Sr2Rh3Cu (R-3m); r2SCAN meta-GGA; mean Bader basin volume (Sr) 16.8 Å³; mean Bader basin volume (Rh) 21.1 Å³; mean Bader basin volume (Cu) 15.9 Å³
CrK2S3 (C2/c); r2SCAN+rVV10; electron mass (at 2° from the normal to the ab plane) 1.5 m_e; electron mass (along b) 1.9 m_e; electron mass (at 2° from a) 5.7 m_e
C13H15N3O2S (P-1); r2SCAN+rVV10; energy above hull 246 meV/atom; cohesive energy 4.77 eV/atom; density 1.46 g/cm³
Ru3Si2V2 (R3m); r2SCAN meta-GGA; interband ε2 (0.5 eV) 0.04; interband ε2 (0.75 eV) 2.9; interband ε2 (1 eV) 6.0; interband ε2 (1.25 eV) 20; interband ε2 (1.5 eV) 28; interband ε2 (2 eV) 39
C4H4CuIN2S (P-1); r2SCAN+rVV10; volume 13.2 Å³ per atom
InLa2Pt4Sn (P-3m1); r2SCAN meta-GGA; states at the Fermi level per eV per atom of its element (Sn 5p) 0.57
As4Ba3Ge (Pnma); r2SCAN+rVV10 shifted to the HSE06 gap; refractive index at 589 nm (along a) 4.30; refractive index at 589 nm (along b) 2.69; refractive index at 589 nm (along c) 3.25
Sr2GdCu2NbO8 (I4/mcm); r2SCAN meta-GGA; gap slope with pressure 2.6 meV/GPa; calculated gap slope with log volume -0.37 eV; calculated least direct gap slope with log volume 0.28 eV; log moment slope with log volume 0.07; hydrostatic bulk modulus 140 GPa
C4H9CaCl2N3O11 (P-1); HSE06 hybrid DFT; calculated band gap 4.93 eV
Fe9O10 (P-1); r2SCAN+U; shear modulus 65.0 GPa; Young's modulus 172 GPa; Poisson ratio 0.33; density 5.55 g/cm³; hydrostatic bulk modulus 164 GPa; universal anisotropy index 0.16
B4HoV (Pbam); r2SCAN meta-GGA; plasma frequency 1.84 eV; rms Fermi velocity 2.84 ×10⁵ m/s; resistivity times mean free path 44.8 ×10⁻¹⁶ Ω m²; lowest plasma frequency 1.45 eV; highest plasma frequency 2.26 eV; resistivity times mean free path along best axis 33.4 ×10⁻¹⁶ Ω m²
AsCuLi2O4 (Pmn2_1); r2SCAN shifted to the HSE06 gap; calculated onset above band gap 0.34 eV; onset of direct absorption at 10 per μm 4.58 eV; direct absorption at 589 nm 0.00 per μm; efficiency of an ideal solar cell 0.5 μm thick by direct absorption 5.4 %
CoHf3Mn2 (Pmmm); r2SCAN meta-GGA; nearest neighbours (Hf–Mn) 2.71 Å; nearest neighbours (Hf–Co) 2.75 Å
NSY2 (P6_3/mmc); r2SCAN meta-GGA; mean Bader charge (Y) 1.79 e; mean Bader charge (N) -2.07 e; mean Bader charge (S) -1.52 e
In4S3Se (Pmn2_1); HSE06 hybrid DFT; calculated least direct gap 1.68 eV; calculated band gap with spin-orbit coupling 1.49 eV
TaIrSi (F-43m); r2SCAN meta-GGA; formation energy -0.83 eV per atom